{"formula": "the reaction SiClI* → SiCl* + I* on Si-terminated Mo5Si3(110)", "xc": "r2SCAN+rVV10//rev-vdW-DF2", "remark": "not checked against measurements", "ΔrE for separately adsorbed species [eV]": -0.68}
{"formula": "ZrSiO4", "sg": "I41/amd", "case": "interstitial Pd", "xc": "r2SCAN with HSE06 band edges", "remark": "a further charge may be stable; a lower state may be missing", "maximum stable charge state [e]": 4}
{"formula": "water molecule taken up intact or as two OH groups by an amorphous oxide of indium, gallium and zinc in the atomic ratio 2:1:2", "case": "at a site beside a void where it rests at charge 0 as two hydroxyls, with O bonded to Ga at 1.85 Å, Zn at 1.97 Å, and O bonded to Zn at 2.01 Å, In at 2.13 Å", "xc": "HSE06 (relaxed in HSE06)", "remark": "a learned potential made the glass; not checked against measurements, and a related check on crystals missed; one site in one model", "E_2OH − E_molecule [eV]": -0.44}
{"formula": "Si-on-Hf substitutional defect near the amorphous HfO2/amorphous In3GaZn2O8 heterointerface", "case": "a-In3GaZn2O8 side, 0.2 Å from interface 1, site with 6 O nearest neighbors", "xc": "TASK", "remark": "one site in one model; includes a wider rearrangement of the stack; involves a charge at which the stack's own anions bond to each other; not converged with the cell's size; the same calculation in HSE06 missed its lab check", "Hubbard U of the defect level, U_eff, with q = +1 as the middle charge state [eV]": -0.86}